Relaxed structures from a DFT study of these cases:
- a C dangling bond (backed by three Si) with B in place of the C near the interface of SiO2 on the polar faces of 4H-SiC
- a C dangling bond (backed by three Si) near the interface of SiO2 on the polar faces of 4H-SiC

They can include metastable forms and reference structures, such as a clean host or a free molecule. Learned potentials proposed many of the starting structures, and made any amorphous part.

A periodic cell (BC90H7O63Si120, charge +2), relaxed in r2SCAN:
281
Lattice="11.0972 0 0 -0.4268 11.089 0 -0.8096 0.6209 25.9901" pbc="T T T"
C 4.056 4.632 0.492
C 4.932 1.641 0.63
C 3.213 7.616 0.602
C 10.84 0.135 0.745
C 7.956 1.04 0.715
C 1.886 2.374 0.742
C 0.981 5.254 0.675
C 6.163 6.853 0.682
C 8.238 9.027 0.684
C 2.352 10.596 0.738
C 10.003 3.045 0.764
C 7.013 3.873 0.76
C 9.152 6.019 0.784
C 5.296 9.819 0.767
B 0.204 8.277 0.956
Si 3.623 2.9 1.22
Si 2.756 5.859 1.152
Si 6.58 2.172 1.336
Si 5.728 5.126 1.28
Si 7.844 7.319 1.341
Si 4.897 8.084 1.318
Si 2.003 8.862 1.319
Si 7.01 10.331 1.257
Si 1.458 0.657 1.368
Si 0.592 3.548 1.373
Si 8.707 4.289 1.37
Si -0.272 6.481 1.438
Si 9.894 9.564 1.366
Si 4.045 11.065 1.35
Si 9.617 1.376 1.487
C 2.747 5.84 3.107
C 1.468 0.664 3.247
C 6.593 2.144 3.224
C 3.618 2.894 3.151
C 0.616 3.602 3.247
C 8.73 4.348 3.245
C 5.726 5.106 3.182
C 7.877 7.311 3.22
C 4.882 8.068 3.204
C 1.912 8.804 3.227
C 7.033 10.309 3.179
C 4.038 11.035 3.231
C 9.6 1.385 3.321
C -0.223 6.554 3.292
C 10 9.515 3.252
Si 3.185 1.178 3.85
Si 5.304 3.384 3.835
Si 2.339 4.123 3.81
Si 7.431 5.588 3.847
Si 4.447 6.337 3.813
Si 1.501 7.068 3.838
Si 6.59 8.568 3.831
Si 6.167 0.428 3.86
Si 0.209 1.889 3.915
Si 8.29 2.629 3.886
Si 10.434 4.823 3.893
Si 9.574 7.797 3.884
Si 3.619 9.309 3.862
Si 0.623 10.028 3.872
Si 8.713 10.757 3.898
C 6.171 0.413 5.75
C 5.312 3.376 5.735
C 2.342 4.122 5.724
C 7.441 5.591 5.738
C 4.453 6.339 5.718
C 1.493 7.07 5.735
C 6.591 8.561 5.727
C 3.184 1.169 5.752
C 0.201 1.893 5.787
C 8.295 2.627 5.764
C 10.44 4.841 5.766
C 9.585 7.803 5.762
C 3.61 9.301 5.753
C 0.622 10.025 5.765
C 8.724 10.751 5.773
Si 1.484 0.664 6.402
Si 9.581 1.394 6.387
Si 6.585 2.134 6.379
Si 3.613 2.888 6.384
Si 0.642 3.623 6.381
Si 8.725 4.356 6.374
Si 5.729 5.106 6.358
Si 2.763 5.84 6.378
Si -0.214 6.573 6.369
Si 7.866 7.322 6.362
Si 4.886 8.06 6.369
Si 1.909 8.793 6.386
Si 10.014 9.527 6.399
Si 7.015 10.272 6.397
Si 4.037 11.023 6.391
C 8.729 4.356 8.249
C 5.725 5.111 8.24
C -0.212 6.58 8.244
C 7.862 7.331 8.236
C 1.479 0.669 8.289
C 9.576 1.39 8.258
C 6.58 2.125 8.26
C 3.613 2.885 8.282
C 0.644 3.627 8.258
C 2.759 5.841 8.275
C 4.886 8.062 8.262
C 1.907 8.796 8.276
C 10.011 9.534 8.28
C 7.014 10.278 8.285
C 4.035 11.02 8.285
Si 6.992 3.856 8.844
Si 9.165 6.113 8.833
Si 7.875 0.915 8.923
Si 4.883 1.649 8.946
Si 1.912 2.398 8.931
Si 10.04 3.106 8.859
Si 4.034 4.606 8.922
Si 1.056 5.345 8.917
Si 6.165 6.828 8.894
Si 3.19 7.563 8.921
Si 0.201 8.298 8.907
Si 8.299 9.043 8.911
Si 5.31 9.78 8.927
Si 2.334 10.519 8.921
Si -0.661 11.264 8.916
C 10.052 3.094 10.721
C 6.982 3.849 10.692
C 9.161 6.121 10.679
C 7.878 0.923 10.83
C 1.907 2.411 10.834
C 4.037 4.61 10.827
C 1.051 5.344 10.824
C 6.165 6.83 10.788
C 3.192 7.568 10.825
C 0.193 8.296 10.795
C 8.295 9.045 10.802
C 5.309 9.784 10.828
C 2.326 10.524 10.806
C -0.669 11.275 10.804
C 4.879 1.651 10.871
Si 8.723 4.362 11.116
Si 1.47 0.678 11.425
Si 5.766 5.096 11.404
Si -0.261 6.564 11.415
Si 7.877 7.303 11.405
Si 1.893 8.802 11.435
Si 10.01 9.545 11.414
Si 9.583 1.427 11.473
Si 6.602 2.167 11.468
Si 3.599 2.905 11.517
Si 0.602 3.626 11.476
Si 2.761 5.847 11.471
Si 4.898 8.063 11.48
Si 7.017 10.282 11.457
Si 4.019 11.001 11.494
C 8.747 4.331 12.839
C 1.478 0.677 13.276
C 5.819 5.078 13.279
C -0.284 6.533 13.312
C 7.903 7.267 13.297
C 1.878 8.796 13.304
C 10.018 9.557 13.278
C 7.021 10.278 13.339
C 9.586 1.45 13.442
C 6.621 2.175 13.395
C 0.568 3.626 13.42
C 2.785 5.859 13.372
C 4.921 8.054 13.416
C 4.02 10.978 13.409
C 3.585 2.921 13.472
Si 7.635 5.439 13.821
Si 8.353 2.879 13.907
Si 10.195 4.795 13.876
Si 4.555 6.3 13.945
Si 1.42 7.075 13.92
Si 9.595 7.817 13.874
Si 0.617 10.048 13.909
Si 6.166 0.428 13.987
Si 3.163 1.148 13.982
Si 0.227 1.875 14.016
Si 5.348 3.414 13.986
Si 6.661 8.528 13.988
Si 8.728 10.778 13.953
Si 2.245 4.199 14.068
Si 3.554 9.217 14.055
C 8.715 4.411 15.165
H 1.256 7.151 15.365
O 9.536 7.952 15.5
O 0.67 10.219 15.549
O 6.049 0.434 15.595
O 2.96 1.027 15.608
O 5.516 3.629 15.61
O 4.798 6.163 15.567
O 6.99 8.567 15.614
O 8.734 10.524 15.58
O 0.436 1.666 15.668
O 1.984 4.485 15.675
O 3.322 8.939 15.663
Si 1.534 0.55 16.247
Si 8.486 9.015 16.161
H 8.692 4.454 16.251
Si 5.186 4.915 16.547
H 10.414 1.777 17.126
Si 2.393 5.134 17.12
O 2.44 6.75 17.103
Si 3.078 8.245 17.133
Si 6.222 0.75 17.163
O 7.451 1.787 17.307
O 3.874 4.564 17.419
O 6.275 5.287 17.67
O 8.757 8.973 17.724
O 4.886 1.458 17.76
O 4.545 8.178 17.791
O 1.224 11.513 17.843
O 6.084 10.404 17.872
O 10.013 1.531 17.97
O 2.087 9.112 18.074
O 1.493 4.579 18.342
Si 8.601 2.163 18.385
O 8.723 3.785 18.507
Si 5.579 9.066 18.645
O 8.954 6.492 18.697
Si 8.391 7.993 18.956
Si 1.474 10.329 18.954
O 6.779 8.066 19.056
Si 4.56 2.22 19.16
O 2.997 2.606 19.294
Si 5.889 5.044 19.272
O 5.496 3.487 19.424
Si 8.707 5.086 19.478
Si 1.883 3.702 19.666
H 4.836 5.937 19.744
O 0.056 10.021 19.652
O 8.142 1.467 19.775
O 4.846 9.554 19.985
O 7.239 5.237 20.145
O 0.533 2.991 20.215
O 2.497 10.672 20.183
O 4.97 1.164 20.307
O 9.043 8.592 20.295
O 9.813 4.88 20.633
Si 4.051 10.765 20.672
Si 10.083 9.708 20.819
O 2.428 4.663 20.887
Si 8.662 1.183 21.27
Si -0.52 3.612 21.291
O 9.247 11.004 21.315
O 9.509 2.494 21.731
O 1.061 6.73 21.764
O -0.236 9.057 22.089
O 7.35 0.941 22.216
Si 1.641 5.266 22.172
O 4.51 10.664 22.228
O 0.393 4.245 22.503
Si 0.191 7.665 22.754
Si 5.62 11.521 23.049
O 9.964 6.806 23.191
O 2.517 5.527 23.517
O 5.229 1.562 23.842
O 8.816 4.461 24.095
O 1.118 7.937 24.073
O 4.112 3.704 24.208
O 3.946 8.179 24.239
O 2.617 1.598 24.344
O 9.758 2.022 24.3
O 5.087 5.981 24.306
O 6.698 8.224 24.277
O 2.409 10.123 24.327
O 8.724 10.349 24.347
O 6.161 10.641 24.288
O 0.006 11.224 24.345
Si 9.591 5.87 24.434
Si 3.676 5.178 24.585
Si 4.075 2.209 24.727
Si 2.453 8.563 24.736
Si 5.325 7.507 24.794
Si 7.311 9.663 24.812
Si 1.515 11.328 24.879
Si 9.634 11.618 24.867
Si 8.79 3.111 25.02
O 7.438 2.132 25.318
O -0.092 5.652 25.268
O 8.591 6.776 25.357
H 0.993 3.009 25.636
H 6.235 4.48 25.656
H 4.463 10.452 25.664

A periodic cell (BC90H7O63Si120, charge +1, net moment 1 μB), relaxed in HSE06:
281
Lattice="11.0972 0 0 -0.4268 11.089 0 -0.8096 0.6209 25.9901" pbc="T T T"
C 4.054 4.632 0.504
C 4.936 1.642 0.648
C 3.218 7.621 0.618
C 7.959 1.043 0.734
C 0.984 5.276 0.676
C 6.159 6.852 0.7
C 8.233 9.024 0.701
C 10.847 0.121 0.769
C 1.884 2.383 0.762
C 10.005 3.043 0.791
C 7.011 3.872 0.778
C 9.146 6.017 0.796
C 5.301 9.822 0.783
C 2.354 10.602 0.758
B 0.225 8.267 0.985
Si 3.628 2.9 1.24
Si 2.764 5.863 1.173
Si 5.727 5.123 1.298
Si 4.902 8.085 1.337
Si 2.021 8.867 1.343
Si 7.012 10.334 1.281
Si 1.461 0.659 1.394
Si 6.585 2.17 1.361
Si 0.586 3.547 1.404
Si 8.701 4.286 1.393
Si 7.839 7.311 1.357
Si 9.876 9.555 1.397
Si 4.052 11.067 1.371
Si 9.618 1.367 1.514
Si 10.796 6.463 1.478
C 2.747 5.842 3.116
C 6.591 2.146 3.241
C 3.618 2.896 3.162
C 5.724 5.107 3.194
C 7.874 7.311 3.232
C 4.882 8.07 3.216
C 1.914 8.806 3.239
C 7.033 10.31 3.194
C 4.039 11.037 3.245
C 1.469 0.666 3.263
C 9.6 1.384 3.339
C 0.615 3.608 3.264
C 8.728 4.35 3.26
C -0.225 6.558 3.311
C 9.999 9.511 3.268
Si 5.306 3.384 3.85
Si 2.343 4.125 3.825
Si 4.448 6.339 3.826
Si 6.591 8.568 3.844
Si 6.17 0.428 3.875
Si 3.187 1.178 3.865
Si 0.209 1.888 3.932
Si 8.29 2.628 3.902
Si 10.431 4.821 3.914
Si 7.429 5.588 3.861
Si 1.504 7.069 3.852
Si 9.569 7.796 3.902
Si 3.622 9.31 3.878
Si 0.624 10.027 3.886
Si 8.714 10.754 3.916
C 5.311 3.377 5.742
C 2.342 4.123 5.729
C 7.44 5.592 5.744
C 4.452 6.341 5.723
C 1.493 7.071 5.74
C 6.59 8.562 5.734
C 6.17 0.413 5.757
C 3.184 1.17 5.759
C 0.201 1.894 5.795
C 8.295 2.628 5.772
C 10.439 4.842 5.776
C 9.583 7.803 5.771
C 3.61 9.302 5.761
C 0.621 10.026 5.771
C 8.723 10.751 5.782
Si 1.483 0.665 6.409
Si 9.579 1.394 6.394
Si 6.583 2.135 6.385
Si 3.612 2.89 6.391
Si 0.643 3.625 6.388
Si 8.722 4.357 6.382
Si 5.726 5.108 6.364
Si 2.762 5.842 6.386
Si -0.215 6.575 6.376
Si 7.862 7.323 6.369
Si 4.885 8.062 6.376
Si 1.908 8.795 6.393
Si 10.012 9.528 6.406
Si 7.013 10.273 6.405
Si 4.037 11.025 6.399
C 8.73 4.356 8.249
C 5.725 5.111 8.24
C -0.211 6.58 8.243
C 7.861 7.331 8.236
C 1.479 0.669 8.29
C 9.577 1.389 8.256
C 6.58 2.125 8.259
C 3.613 2.885 8.282
C 0.646 3.627 8.257
C 2.759 5.841 8.275
C 4.887 8.063 8.263
C 1.907 8.796 8.275
C 10.012 9.534 8.28
C 7.014 10.278 8.287
C 4.035 11.02 8.286
Si 6.99 3.857 8.839
Si 9.163 6.114 8.827
Si 7.874 0.917 8.921
Si 4.882 1.651 8.945
Si 1.911 2.4 8.928
Si 10.041 3.104 8.852
Si 4.033 4.607 8.92
Si 1.054 5.345 8.914
Si 6.163 6.83 8.892
Si 3.189 7.564 8.919
Si 0.199 8.299 8.904
Si 8.296 9.045 8.907
Si 5.308 9.783 8.926
Si 2.332 10.521 8.919
Si -0.664 11.265 8.912
C 10.053 3.092 10.706
C 6.982 3.847 10.683
C 9.163 6.121 10.669
C 7.878 0.922 10.823
C 1.908 2.409 10.827
C 4.038 4.608 10.819
C 1.052 5.342 10.816
C 6.166 6.83 10.782
C 3.193 7.567 10.817
C 0.194 8.294 10.787
C 8.295 9.044 10.794
C 5.309 9.783 10.823
C 2.327 10.523 10.8
C -0.668 11.274 10.796
C 4.879 1.65 10.865
Si 8.732 4.354 11.092
Si 1.472 0.675 11.408
Si 5.771 5.092 11.389
Si -0.258 6.56 11.398
Si 7.882 7.298 11.389
Si 1.897 8.798 11.419
Si 10.014 9.542 11.396
Si 7.02 10.279 11.441
Si 9.587 1.425 11.456
Si 6.605 2.164 11.452
Si 3.601 2.901 11.502
Si 0.604 3.621 11.458
Si 2.765 5.843 11.454
Si 4.901 8.06 11.466
Si 4.022 10.998 11.482
C 8.739 4.337 12.812
C 1.476 0.677 13.261
C 5.818 5.081 13.264
C -0.285 6.53 13.294
C 7.901 7.267 13.279
C 1.878 8.795 13.289
C 10.016 9.557 13.26
C 7.019 10.28 13.325
C 9.582 1.452 13.424
C 6.62 2.178 13.378
C 0.563 3.625 13.405
C 2.784 5.858 13.354
C 4.919 8.055 13.402
C 4.019 10.979 13.4
C 3.582 2.921 13.458
Si 10.193 4.791 13.842
Si 7.638 5.435 13.789
Si 9.596 7.813 13.844
Si 8.356 2.881 13.872
Si 4.555 6.297 13.919
Si 1.421 7.07 13.892
Si 0.618 10.045 13.881
Si 8.729 10.774 13.926
Si 6.169 0.43 13.964
Si 3.161 1.147 13.959
Si 0.224 1.872 13.989
Si 5.348 3.415 13.958
Si 2.245 4.196 14.04
Si 6.665 8.526 13.959
Si 3.555 9.214 14.032
C 8.72 4.406 15.128
H 1.261 7.141 15.339
O 4.793 6.161 15.545
O 9.54 7.944 15.472
O 0.669 10.214 15.523
O 6.061 0.449 15.579
O 2.951 1.028 15.587
O 0.426 1.657 15.647
O 5.512 3.63 15.586
O 6.994 8.562 15.587
O 3.323 8.939 15.647
O 8.737 10.514 15.554
O 1.989 4.487 15.653
Si 8.49 9.005 16.122
Si 1.527 0.544 16.213
H 8.703 4.447 16.213
Si 5.182 4.914 16.515
Si 6.216 0.757 17.142
H 10.398 1.771 17.082
Si 2.397 5.138 17.088
O 2.44 6.752 17.083
Si 3.071 8.248 17.108
O 7.448 1.781 17.32
O 3.875 4.571 17.398
O 6.266 5.279 17.649
O 4.884 1.473 17.741
O 8.753 8.954 17.689
O 4.527 8.194 17.793
O 1.218 11.496 17.813
O 10.017 1.559 17.944
O 6.059 10.415 17.861
O 2.073 9.098 18.058
O 1.504 4.595 18.324
Si 8.606 2.168 18.375
O 8.711 3.789 18.506
Si 5.572 9.076 18.634
O 8.945 6.491 18.707
Si 8.385 7.997 18.931
Si 1.474 10.323 18.928
O 6.776 8.081 19.038
Si 4.549 2.227 19.138
Si 5.87 5.046 19.243
O 2.988 2.613 19.28
O 5.475 3.494 19.419
Si 8.687 5.084 19.477
Si 1.883 3.719 19.644
H 4.822 5.946 19.714
O 0.068 10.026 19.658
O 8.177 1.472 19.775
O 4.862 9.561 19.988
O 7.214 5.239 20.127
O 0.529 3.018 20.191
O 2.507 10.664 20.151
O 4.958 1.171 20.282
O 9.043 8.604 20.263
O 9.777 4.863 20.644
Si 4.054 10.772 20.655
Si 10.087 9.7 20.809
O 2.43 4.669 20.873
Si 8.678 1.177 21.27
Si -0.519 3.611 21.282
O 9.248 10.988 21.317
O 9.542 2.472 21.739
O 1.07 6.721 21.776
O -0.247 9.028 22.078
O 7.355 0.949 22.205
Si 1.652 5.256 22.168
O 4.512 10.69 22.212
O 0.403 4.24 22.486
Si 0.2 7.655 22.764
Si 5.626 11.531 23.043
O 9.983 6.794 23.221
O 2.526 5.499 23.515
O 5.235 1.56 23.851
O 8.83 4.456 24.131
O 1.132 7.94 24.073
O 4.128 3.703 24.232
O 9.755 2.017 24.331
O 5.078 5.988 24.321
O 3.946 8.185 24.259
O 6.691 8.228 24.303
O 2.402 10.127 24.349
O 6.173 10.642 24.272
O 2.628 1.598 24.365
O 8.728 10.347 24.378
O 0.009 11.234 24.368
Si 9.592 5.868 24.464
Si 3.678 5.173 24.601
Si 4.087 2.207 24.747
Si 5.319 7.51 24.819
Si 2.456 8.569 24.756
Si 7.308 9.667 24.83
Si 1.518 11.335 24.904
Si 9.636 11.616 24.896
Si 8.791 3.104 25.055
O -0.086 5.659 25.301
O 7.442 2.135 25.353
O 8.598 6.773 25.38
H 0.99 3.013 25.659
H 6.232 4.479 25.675
H 4.469 10.457 25.68

A periodic cell (BC90H7O63Si120), relaxed in HSE06:
281
Lattice="11.0972 0 0 -0.4268 11.089 0 -0.8096 0.6209 25.9901" pbc="T T T"
C 4.058 4.629 0.51
C 3.214 7.611 0.628
C 7.956 1.048 0.745
C 4.938 1.639 0.653
C 0.982 5.246 0.721
C 6.165 6.856 0.708
C 8.225 9.041 0.709
C 10.832 0.153 0.778
C 1.89 2.361 0.77
C 10.006 3.055 0.798
C 7.019 3.88 0.787
C 9.157 6.033 0.811
C 5.295 9.821 0.792
C 2.348 10.588 0.768
B 0.185 8.289 0.982
Si 3.626 2.893 1.239
Si 2.751 5.846 1.174
Si 5.733 5.126 1.3
Si 4.897 8.081 1.338
Si 1.992 8.844 1.338
Si 7.012 10.334 1.284
Si 1.458 0.651 1.392
Si 6.59 2.175 1.362
Si 0.61 3.549 1.393
Si 8.718 4.304 1.394
Si -0.248 6.477 1.442
Si 7.857 7.317 1.354
Si 9.903 9.562 1.378
Si 4.044 11.059 1.372
Si 9.621 1.382 1.511
C 2.75 5.839 3.125
C 6.591 2.149 3.246
C 3.619 2.895 3.167
C 5.726 5.109 3.2
C 7.876 7.317 3.236
C 4.882 8.07 3.221
C 1.912 8.803 3.244
C 7.03 10.314 3.201
C 1.468 0.662 3.268
C 9.598 1.389 3.344
C 0.618 3.6 3.269
C 8.731 4.353 3.267
C -0.222 6.556 3.307
C 9.992 9.525 3.275
C 4.037 11.037 3.25
Si 5.307 3.386 3.847
Si 2.34 4.122 3.823
Si 4.447 6.339 3.825
Si 1.498 7.066 3.847
Si 6.594 8.57 3.84
Si 6.169 0.429 3.872
Si 3.184 1.176 3.862
Si 0.209 1.889 3.928
Si 8.293 2.632 3.899
Si 10.441 4.829 3.902
Si 7.436 5.593 3.856
Si 9.581 7.799 3.885
Si 3.616 9.307 3.873
Si 0.618 10.023 3.879
Si 8.718 10.755 3.911
C 5.311 3.379 5.746
C 2.343 4.123 5.733
C 7.441 5.594 5.747
C 4.453 6.342 5.728
C 1.494 7.07 5.744
C 6.591 8.564 5.737
C 6.169 0.416 5.76
C 3.183 1.171 5.762
C 0.2 1.893 5.799
C 8.294 2.63 5.776
C 10.441 4.842 5.776
C 9.585 7.804 5.768
C 3.61 9.303 5.764
C 0.621 10.025 5.774
C 8.721 10.754 5.787
Si 1.481 0.664 6.404
Si 9.577 1.394 6.389
Si 6.583 2.136 6.381
Si 3.612 2.891 6.388
Si 0.641 3.624 6.383
Si 8.725 4.359 6.376
Si 5.728 5.11 6.36
Si 2.762 5.842 6.381
Si -0.216 6.575 6.368
Si 7.865 7.326 6.361
Si 4.886 8.064 6.372
Si 1.908 8.795 6.388
Si 10.01 9.528 6.398
Si 7.013 10.276 6.4
Si 4.036 11.025 6.394
C 5.726 5.112 8.242
C -0.211 6.581 8.243
C 7.862 7.332 8.235
C 1.479 0.669 8.292
C 9.576 1.39 8.258
C 6.58 2.126 8.261
C 3.613 2.885 8.284
C 0.646 3.627 8.258
C 8.73 4.357 8.251
C 2.759 5.841 8.277
C 4.887 8.063 8.265
C 1.908 8.796 8.277
C 10.011 9.534 8.281
C 7.013 10.279 8.288
C 4.034 11.021 8.288
Si 10.04 3.105 8.848
Si 6.99 3.858 8.835
Si 9.163 6.115 8.823
Si 7.874 0.918 8.916
Si 4.882 1.652 8.94
Si 1.91 2.4 8.924
Si 4.033 4.608 8.916
Si 1.053 5.346 8.909
Si 6.164 6.831 8.887
Si 3.189 7.565 8.914
Si 0.198 8.3 8.899
Si 8.296 9.046 8.902
Si 5.308 9.783 8.922
Si 2.332 10.522 8.915
Si -0.664 11.265 8.907
C 10.053 3.093 10.707
C 6.982 3.848 10.683
C 9.163 6.121 10.669
C 7.878 0.923 10.824
C 1.908 2.409 10.827
C 4.038 4.609 10.82
C 1.052 5.342 10.816
C 6.166 6.83 10.781
C 3.193 7.567 10.818
C 0.194 8.294 10.787
C 8.295 9.045 10.794
C 5.308 9.784 10.824
C 2.327 10.524 10.801
C -0.669 11.274 10.796
C 4.879 1.65 10.867
Si 8.732 4.354 11.088
Si 1.472 0.675 11.405
Si 6.605 2.164 11.449
Si 5.771 5.093 11.385
Si -0.258 6.561 11.393
Si 7.882 7.299 11.384
Si 1.897 8.799 11.415
Si 10.013 9.542 11.392
Si 7.02 10.28 11.437
Si 9.587 1.426 11.451
Si 3.6 2.901 11.498
Si 0.603 3.621 11.454
Si 2.764 5.843 11.45
Si 4.901 8.06 11.461
Si 4.021 10.998 11.479
C 8.739 4.337 12.811
C 1.475 0.677 13.261
C 5.817 5.081 13.264
C -0.285 6.53 13.292
C 7.901 7.268 13.278
C 1.878 8.795 13.289
C 10.016 9.557 13.259
C 7.019 10.28 13.324
C 9.582 1.452 13.425
C 6.62 2.178 13.378
C 0.563 3.626 13.405
C 2.784 5.858 13.353
C 4.919 8.055 13.401
C 4.019 10.98 13.4
C 3.581 2.922 13.459
Si 10.193 4.791 13.839
Si 7.638 5.435 13.786
Si 9.596 7.813 13.84
Si 8.356 2.881 13.869
Si 4.555 6.297 13.916
Si 1.421 7.071 13.889
Si 0.617 10.045 13.879
Si 8.729 10.774 13.924
Si 6.169 0.43 13.962
Si 3.16 1.147 13.958
Si 0.224 1.872 13.988
Si 5.348 3.415 13.956
Si 2.245 4.197 14.037
Si 6.664 8.526 13.956
Si 3.555 9.214 14.03
C 8.719 4.406 15.127
H 1.261 7.142 15.337
O 4.793 6.162 15.544
O 9.539 7.943 15.47
O 0.668 10.213 15.523
O 6.063 0.447 15.578
O 2.95 1.026 15.587
O 0.426 1.656 15.647
O 5.512 3.631 15.585
O 6.993 8.561 15.585
O 3.324 8.94 15.646
O 8.736 10.512 15.553
O 1.99 4.487 15.653
Si 8.489 9.002 16.119
Si 1.526 0.542 16.213
H 8.702 4.447 16.212
Si 5.183 4.915 16.512
Si 6.215 0.757 17.141
H 10.396 1.772 17.081
Si 2.398 5.139 17.087
O 2.442 6.753 17.082
Si 3.072 8.249 17.107
O 7.447 1.78 17.321
O 3.876 4.573 17.396
O 6.266 5.28 17.646
O 4.883 1.474 17.734
O 8.751 8.949 17.686
O 4.528 8.194 17.791
O 1.216 11.492 17.813
O 10.016 1.556 17.941
O 6.058 10.415 17.861
O 2.074 9.098 18.057
O 1.505 4.597 18.322
Si 8.605 2.163 18.379
O 8.71 3.785 18.505
Si 5.571 9.077 18.636
O 8.942 6.486 18.704
Si 8.386 7.993 18.931
Si 1.473 10.32 18.932
O 6.776 8.081 19.037
Si 4.548 2.226 19.134
Si 5.872 5.043 19.241
O 2.988 2.617 19.273
O 5.478 3.491 19.409
Si 8.69 5.079 19.479
Si 1.884 3.722 19.647
H 4.823 5.942 19.712
O 0.069 10.019 19.659
O 8.176 1.464 19.774
O 4.858 9.56 19.987
O 7.215 5.235 20.125
O 2.509 10.665 20.149
O 0.53 3.018 20.183
O 4.958 1.168 20.273
O 9.045 8.599 20.259
O 9.782 4.859 20.64
Si 4.055 10.773 20.661
Si 10.09 9.69 20.818
O 2.432 4.672 20.87
Si 8.677 1.17 21.274
Si -0.513 3.607 21.285
O 9.247 10.981 21.31
O 9.545 2.466 21.726
O 1.062 6.712 21.776
O -0.245 9.016 22.079
O 7.351 0.946 22.197
Si 1.656 5.256 22.175
O 4.514 10.694 22.212
O 0.414 4.227 22.48
Si 0.195 7.641 22.779
Si 5.626 11.535 23.054
O 9.978 6.785 23.226
O 2.537 5.5 23.51
O 5.232 1.574 23.84
O 8.827 4.456 24.124
O 1.139 7.929 24.071
O 4.119 3.701 24.234
O 9.748 2.026 24.324
O 5.077 5.992 24.325
O 3.944 8.186 24.267
O 6.683 8.243 24.303
O 6.169 10.65 24.276
O 2.635 1.584 24.368
O 2.387 10.118 24.352
O 8.72 10.366 24.382
O 0.002 11.247 24.377
Si 9.599 5.864 24.489
Si 3.68 5.173 24.615
Si 4.085 2.205 24.757
Si 5.321 7.513 24.831
Si 2.452 8.562 24.773
Si 7.306 9.676 24.847
Si 1.511 11.329 24.92
Si 9.63 11.633 24.914
Si 8.794 3.115 25.065
O -0.089 5.632 25.299
O 7.444 2.138 25.359
O 8.575 6.76 25.377
H 0.995 2.994 25.666
H 6.242 4.487 25.684
H 4.464 10.456 25.689
